DFT results

a free-standing (001) film of 6 cation layers cut from polar orthorhombic (Pca21) HfO2, polar axis c, 1×2 cell, with 1 × (F⁻ added on the positive face and O replaced by F on the negative face) per 52 Å² cell; r2SCAN+rVV10 (remark: not checked against measurements; the k-mesh can miss a band edge); ionization potential of the positively poled surface 7.72 eV; E_vac − E_VBM at the negative polar surface 7.97 eV; χ (P⁺ surface) 3.90 eV; EA (negative polar face) 4.14 eV; calculated band gap (counting any surface states) 3.83 eV
substrate-free SnO₂ film (tetragonal rutile, P42/mnm) with (100) orientation and 2 layers of cations, before adsorption; HSE06 on r2SCAN+rVV10 geometries (remark: not checked against measurements; the k-mesh can miss a band edge); ionization energy averaged over both surfaces 9.16 eV; depth of the conduction band minimum below the vacuum level, averaged over both faces 5.80 eV; calculated band gap (counting any surface states) 3.35 eV
freestanding (100)-oriented film of θ-phase Al₂O₃ (C2/m, 6 cation layers thick), indexing cell 11.8 × 2.9 × 5.6 Å, surface cell 2×1, H₂O coverage per face: 3 per 33 Å²; r2SCAN+rVV10 (remark: the same calculation in HSE06 missed its lab check; some molecules are loosely bound and turn easily; sensitive to the arrangement of H; the k-mesh can miss a band edge); ionisation energy from the bulk band edge (mean of both faces) 5.48 eV
(112̄0)-cut slab of B4 (wurtzite, P63mc) AlN with 10 cationic layers and vacuum on both sides, with 1 adsorbed HCl per face in a 27 Å² surface unit cell; one-shot HSE06 on r2SCAN+rVV10 orbitals and geometries (remark: this method missed its lab check; sensitive to the arrangement of H; the k-mesh can miss a band edge); ionisation energy from the bulk band edge (mean of both faces) 8.27 eV
isolated slab with 6 metal-atom layers built from bulk ferroelectric Pca21 ZrO₂ in the (100) orientation, ε_biaxial = +3%, bare slab, polar axis ∥ [001]; one-shot HSE06 on r2SCAN+rVV10 orbitals and geometries (remark: this method missed its lab check; it may have no barrier to the lower form; only metastable; the k-mesh can miss a band edge); bulk-referenced ionization potential on the side with the higher vacuum level 8.29 eV; IE from the bulk valence band edge (lower-E_vac face) 8.14 eV
vacuum-separated Hf₀.₅Zr₀.₅O₂ (100) slab containing 8 cation planes and constructed from the tetragonal structure (space group P42/nmc), clean film at a biaxial strain of -1.5%, Hf planes alternating with Zr planes, indexed to a 3.6 × 3.6 × 5.2 Å bulk cell; HSE06 on r2SCAN+rVV10 geometries (remark: not checked against measurements; the film left that phase as it relaxed, and what it became depends on the search; the k-mesh can miss a band edge); ionization energy averaged over both surfaces 6.54 eV; depth of the conduction band minimum below the vacuum level, averaged over both faces 1.55 eV; calculated band gap (counting any surface states) 4.99 eV
I41/amd TiO₂ (anatase) as a freestanding (001) slab 6 cation layers thick, clean film held at +2% biaxial lattice strain; r2SCAN+rVV10 (remark: not checked against measurements; the k-mesh can miss a band edge); ionization energy averaged over both surfaces 6.66 eV; depth of the conduction band minimum below the vacuum level, averaged over both faces 4.61 eV; calculated band gap (counting any surface states) 2.05 eV
isolated slab with 6 metal-atom layers built from bulk ferroelectric Pca21 HfO₂ in the (001) orientation, P ∥ c, 1×2 supercell of area 52 Å², 2 OH⁻/H⁺ adsorbate pairs on the +/− polar faces, 2 Lu on Hf sites plus 1 V_O, dopants in the first cation layer at the + face; r2SCAN+rVV10 (remark: not checked against measurements; includes a lasting rearrangement of the host; sensitive to the arrangement of H; the k-mesh can miss a band edge; 4f levels left out); ionization potential of the positively poled surface 6.64 eV; E_vac − E_VBM at the negative polar surface 5.65 eV; χ (P⁺ surface) 2.64 eV; EA (negative polar face) 1.65 eV; calculated band gap (counting any surface states) 4.00 eV